DFT results

Crystal  Space group  System  Functional  Remark  Result
IrAg  P4/nmm  -  r²SCAN  -  ΔH_f 0.04 eV atom⁻¹
Fe7Si  Pm-3  (312) surface  r²SCAN  -  work function 4.05 eV
ScIn3O3  P4/mmm, No. 123  -  r²SCAN  -  theoretical density 6.55 g/cm³; formation energy with respect to competing phases 270 meV atom⁻¹; cohesive energy 4.59 eV atom⁻¹; density of states at the Fermi level 0.13 per eV per atom
BiCuTiO4  P4mm, No. 99  -  r²SCAN+rVV10  -  magnetization M 0.00 Bohr magnetons per atom
Co2TiIn  P63/mmc  (10-12) surface  r²SCAN  -  work function 4.06 eV
RuWO6  P2/m, No. 10  -  r²SCAN+rVV10  -  cell volume per atom 12.0 Å3/atom
Na2CoSn5  C2, No. 5  -  r²SCAN  -  cell volume per atom 26.0 Å3/atom
LiPtBi  P63/mmc, No. 194  -  a learned potential, on a structure that the potential relaxed and DFT didn't  -  volume after relaxation with a machine-learning interatomic potential instead of DFT 18.81 Å3/atom; formation energy from a machine-learning potential on its own relaxed structure without DFT relaxation -0.367 eV atom⁻¹; MLIP energy above competing phases (MLIP-relaxed structure, no DFT relaxation) 59 meV atom⁻¹
LuRu2Sn (311) surface  Fm-3m, No. 225  -  r²SCAN  -  work function 3.49 eV
SrLaFe3O7  P21, No. 4  -  r²SCAN+U  -  cell volume per atom 14.7 Å3/atom
In2WO5(O2)  Pna21, No. 33  -  r²SCAN+rVV10  -  theoretical density 7.39 g/cm³; formation energy with respect to competing phases 160 meV atom⁻¹; cohesive energy 5.11 eV atom⁻¹
ScZn3  R-3m, No. 166  NSP calculation  r²SCAN  -  theoretical density 6.23 g/cm³; cohesive energy 2.45 eV atom⁻¹; density of states at the Fermi level 0.578 per eV per atom
Sb2TeS2  R3m  -  r²SCAN+rVV10  -  magnetization M 0.00 Bohr magnetons per atom
LaTm3Se3S3  I213, No. 199  -  HSE  4f levels left out  calculated VBM–CBM gap 2.85 eV
MgPNS2  P21/c, No. 14  -  r²SCAN+rVV10  -  theoretical density 2.46 g/cm³; formation energy with respect to competing phases 96 meV atom⁻¹; cohesive energy 4.14 eV atom⁻¹
Co3Rh5  P63/mmc, No. 194  -  GGA-PBEsol  -  ΔH_f 0.06 eV atom⁻¹
Ca2SnS4  I-4  (100) surface  r²SCAN+rVV10  -  surface energy 0.28 J/m²
Mg5CdO6  C2/m, No. 12  -  r²SCAN  -  B_0 161 GPa
cesium orthotitanate  P-421c, No. 114  -  r²SCAN+U  -  magnetization M 0.00 Bohr magnetons per atom
SrRuO5  P6422, No. 181  -  r²SCAN  -  ΔH_f -1.50 eV atom⁻¹
CoScSe  Pnma, No. 62  -  r²SCAN+rVV10  -  ΔH_f -0.83 eV atom⁻¹
CuAl3O5  P-1, No. 2  -  r²SCAN  -  ΔH_f -2.82 eV atom⁻¹
aluminium monoxycarbide  R-3m, No. 166  -  HSE  -  calculated VBM–CBM gap 1.76 eV
NiGa  P6/mmm  (0001) surface, no spin  r²SCAN  -  surface energy 1.53 J/m²